When scandium nickel silicide (Sc3NiSi3) (C2/m) (r2SCAN structure, axes b < a < c) is calculated with PBEsol + Boltzmann transport with a constant mean free path (remark: the same calculation in r2SCAN missed its lab check), the ordinary Hall effect (OHE) coefficient averaged over orientations at 295 K (weak field, negative for electrons) is 3.67 ×10⁻¹⁰ m³/C.
When the reaction SiI2N(CH3)2* → N(CH3)2* + SiI2* on Si-terminated tetragonal MoSi2(112) is calculated with RPBE//rev-vdW-DF2 (remark: not checked against measurements; a pose with a barely broken bond is lower), the reaction energy for separately adsorbed reactants and products is -0.32 eV.
We ran r²SCAN on the point defect N_i in fluorite calcium fluoride (remark: the spin is unsure; a lower state may be missing; the guest may have taken a host atom's site) and found that its number of unpaired spins in charge state -3 is 0.0.
When a Ga atom (bonded to 4 O; 3.31 Å from the defect) at an O vacancy (charge +2; the missing O was bonded to 1 In, 1 Ga and 1 Zn; nearest metals Ga at 2.3 Å, In at 2.5 Å, Zn at 2.7 Å, Ga at 2.7 Å and Ga at 3.2 Å) in amorphous InGaZnO4 (a-InGaZnO4) is calculated with LAK on r2SCAN geometries (remark: such values missed their lab check; a learned potential made the glass), the ⁷¹Ga C_Q is 25.3 MHz.
We ran binary-encounter-Bethe (BEB) theory on Hartree-Fock orbitals with an ωB97M-V threshold on gaseous In(dmae) (name: (2-dimethylaminoethoxo)indium) (remark: not checked against measurements) and found that its Maxwellian electron-impact ionization rate coefficient at T_e = 2 eV is 7.8e-16 m³/s, its Maxwellian electron-impact ionization rate coefficient at T_e = 3 eV is 4.7e-15 m³/s, its Maxwellian electron-impact ionization rate coefficient at T_e = 5 eV is 2.5e-14 m³/s and its Maxwellian electron-impact ionization rate coefficient at T_e = 10 eV is 1.2e-13 m³/s.
When the reaction WCl5 → WCl4* + Cl* at a full inhibitor layer of bis(dimethylamino)dimethylsilane (bound by SiMe2(NMe2)2 → SiC4H12N* + C2H6N*; 1.1 per nm²), less one molecule per cell, on TiN(100) (clean surface) (1.78 nm² cell, gas at 10 Pa) is calculated with transition-state theory on r2SCAN+rVV10 (remark: not checked against measurements; its electronic state is in doubt; the product can fall back, so it assumes a further step that takes 1 s; with estimated vibrations), the log10(net TOF / s⁻¹) at 250 °C, without competing reactions is 0.4, the log10(net TOF / s⁻¹) at 400 °C, without competing reactions is 0.5 and the log10(net TOF / s⁻¹) at 550 °C, without competing reactions is 0.6.
We ran r2SCAN+rVV10 on the reaction Si-O + HF → Si-F + H-O of one molecule with one Si-O bond in organosilicate glass (SiCOH) with two methyl groups to three Si (modelled as Si27C18O45H54) (at one 1.63 Å bond picked for a low transition state, with the attacked Si bonded to 3 O and 1 C, and the leaving O to 2 Si at an angle of 134° to the bond, before the molecule comes) (remark: the glass is a bond-switching model) and found that its Bader charge on the attacked Si atom is 3.14 e and its Bader charge of the leaving oxygen is -1.64 e.
We ran r²SCAN on the C_O-Mg_Zr associate in monoclinic zirconium dioxide (charge +2, on the O site with 3 Zr at 2.05 to 2.16 Å) (remark: such values missed their lab check) and found that its initial-state chemical shift of the oxygen 1s binding energy for one atom 1.5 Å from the centre of the defect, referenced to the perfect lattice is 2.35 eV, its initial-state chemical shift of the oxygen 1s binding energy for one atom 1.7 Å from the centre of the defect, referenced to the perfect lattice is 2.44 eV, its initial-state chemical shift of the oxygen 1s binding energy for one atom 2.3 Å from the centre of the defect, referenced to the perfect lattice is 0.27 eV, its initial-state chemical shift of the oxygen 1s binding energy for one atom 2.7 Å from the centre of the defect, referenced to the perfect lattice is -0.01 eV, its initial-state chemical shift of the oxygen 1s binding energy for one atom 3.0 Å from the centre of the defect, referenced to the perfect lattice is -0.09 eV and its initial-state O 1s ΔBE referenced to the defect-free host (1 atom, distance to defect center 3.2 Å, algebraic minimum over 2 nonequivalent sites at that distance) is 0.30 eV.
We ran RPBE//rev-vdW-DF2 on Al(CH3)2Br* → Al(CH3)Br* + CH3* on Al-terminated γ-TiAl(110) (remark: the saddle has no imaginary mode on a rigid slab) and found that its E_a from the adsorbed reactant is 0.00 eV and its TS energy vs. gas-phase reactant is -0.52 eV.
We ran ωB97X-D3(BJ) on gaseous Zr(CH2SiMe3)Cl3⁺ (doublet, rearranged, cation of: trichloro(trimethylsilylmethyl)zirconium) and found that its minimum Zr-C distance is 2.609 Å and its minimum Zr-Cl distance is 2.287 Å.
We ran HSE06 on r2SCAN+rVV10 geometries on cation–anion codoped Pca2₁ Hf0.5Zr0.5O2 (Ta on 6.25% of cation sites, N on 3.12% of anion sites) (stress-free, one quasi-random Hf15Zr15Ta2O62N2 cell, uniform polarization reversal with oxygen crossing the cation planes, through Pbcm) (remark: not checked against measurements) and found that its polarization switching barrier is 178.1 meV per formula unit.
When the dissociation of adsorbed CHNH2 into adsorbed CHNH and adsorbed H on the Si-terminated (021) surface of C49-TiSi2 (indexed with a < c < b) is calculated with rev-vdW-DF2 (remark: this method missed its lab check; the surface itself rearranges), the E_a from the adsorbed reactant is 0.92 eV.